Simulation summary

Compound; Symmetry; Method; Remark; Result
LaGa2; I41/amd, tetragonal; r2SCAN; -; "elastic constant (C11) 120 GPa; elastic constant (C12) 54.0 GPa; elastic constant (C13) 36.9 GPa; elastic constant (C33) 170 GPa; elastic constant (C44) 58.6 GPa; elastic constant (C66) 60.1 GPa"
CaScRuO6; P-31c, trigonal; r2SCAN; -; "states at the Fermi level per eV per atom of its element (Ca 3d) 0.056; states at the Fermi level per eV per atom of its element (Sc 3d) 0.058; states at the Fermi level per eV per atom of its element (Ru 4d) 0.97; states at the Fermi level per eV per atom of its element (O 2p) 0.22"
Mg4AgGa; C2/m, monoclinic; r2SCAN; -; "shear modulus 19.8 GPa; Young's modulus 52.6 GPa; Poisson ratio 0.33; density 3.84 g/cm³; hydrostatic bulk modulus 50.7 GPa; universal anisotropy index 5.6"
Ag3MgCl8; C2/m; r²SCAN+rVV10; -; "nearest neighbours (Ag–Cl) 2.45 Å; nearest neighbours (Mg–Cl) 2.47 Å"
RbAg3Se2; C2/m, monoclinic; HSE06; -; calculated band gap 0.8 eV
ZrAg4; Pnma, orthorhombic; r2SCAN; -; "field gradient Vzz (Zr) 1.85 ×10²¹ V/m²; field gradient's asymmetry (Zr) 0.10; quadrupole coupling size (Zr) 7.86 MHz; highest NQR line (Zr) 2.35 MHz"
Ca3Ru2Zn9; Immm, orthorhombic; r2SCAN; -; volume 18 Å³ per atom
YCoRuGa2; I-4m2, tetragonal; r2SCAN; -; "field gradient Vzz (Y) -8.56 ×10²¹ V/m²; field gradient's asymmetry (Y) 0.00; field gradient Vzz (Co) 2.18 ×10²¹ V/m²; field gradient's asymmetry (Co) 0.00; quadrupole coupling size (Co) 22.2 MHz; highest NQR line (Co) 4.75 MHz"
FeRuRh2; P4/mmm, tetragonal; r2SCAN; -; "field gradient Vzz (Rh) 0.89 ×10²¹ V/m²; field gradient's asymmetry (Rh) 0.00"
LaScRhSi2; I-4m2, tetragonal; r2SCAN; -; volume 20 Å³ per atom
Sr2Mn3Bi2O2; I4/mmm, tetragonal; r2SCAN; -; bulk modulus 56 GPa
CsDyVBr6; P312, trigonal; HSE06; 4f levels left out; calculated least direct gap 4.21 eV
NaLi2MnO4; Pmn21, orthorhombic; r²SCAN+U; -; "hole mass (along c) 4.7 m_e; hole mass (along b) 8.4 m_e; hole mass (along a) 13 m_e"
Sr4BiTe2Br; I4/mmm, tetragonal; r²SCAN+rVV10 shifted to the HSE06 gap; -; "refractive index at 589 nm (across c) 2.87; refractive index at 589 nm (along c) 2.81"
Mg3Pd2CuIn3; P-62m; r2SCAN; -; "electrons per atom (filled shells, Pd 4d) 9.5; band centre from the Fermi level (filled shells, Pd 4d) -3.05 eV; electrons per atom (filled shells, Cu 3d) 9.7; band centre from the Fermi level (filled shells, Cu 3d) -3.47 eV; electrons per atom (filled shells, In 5s) 1.4; band centre from the Fermi level (filled shells, In 5s) -5.73 eV"
BaLaCuS3; Cmcm; r²SCAN+rVV10; -; "electron density of states mass 0.70 m_e; effective density of conduction states at 300 K 1.5e+19 per cm³; distance to the next conduction band 0.49 eV; hole mass 1.6 m_e; hole density of states mass 1.8 m_e; effective density of valence states at 300 K 6.1e+19 per cm³"
HfP2Se6; R3, rhombohedral; HSE06; -; "calculated least direct gap 2.45 eV; calculated band gap with spin-orbit coupling 2.35 eV; calculated least direct gap with spin-orbit coupling 2.39 eV"
NbNiSi; Pnma, orthorhombic; r2SCAN; -; bulk modulus 222 GPa
CaSc2HfS6; R3, rhombohedral; r2SCAN; -; distance to the next valence band 0.02 eV
ZrTi2Ni2Pd2As4; Pm, monoclinic; r2SCAN; -; energy of formation -0.8 eV per atom
WCr2Ni9; P4/mmm, tetragonal; r2SCAN; -; volume 11 Å³ per atom
Nb2RuAl3; P63/mmc, hexagonal; r2SCAN; -; "mean Bader basin volume (Nb) 16.8 Å³; mean Bader basin volume (Ru) 28.7 Å³; mean Bader basin volume (Al) 10.1 Å³"
C10H6Cl4CuI2N2; C2/m, monoclinic; r²SCAN+rVV10; -; sizes of spin moments (with spin-orbit coupling, Cu) 0.61 μB
BaAu2P; I-4m2, tetragonal; r²SCAN+rVV10; -; "nearest neighbours (Au–P) 2.43 Å; nearest neighbours (Ba–P) 3.32 Å"